Simulation summary

We ran r2SCAN meta-GGA on Ir2Si (Pnma) and found that its shear modulus μ is 118 GPa and its E-modulus is 312 GPa.